formula & system & theory & remark & min. Cu-Cu bond distance [Å] & length of the longest copper–copper bond [Å] & copper–oxygen bond distance to the adsorbate [Å] \\
\hline
adsorbate-free Cu(111) & surface Cu atom (bonded to 9 Cu, and to O of the adsorbate; level with the adsorbate-free surface's top heavy atom) beside reacted MoOCl4 (split into Cl3MoO (on Cu) and Cl (on Cu)), adsorbed at an areal density of 1.14/nm² & r²SCAN+rVV10 & other products may be lower & 2.47 & 2.59 & 2.10 \\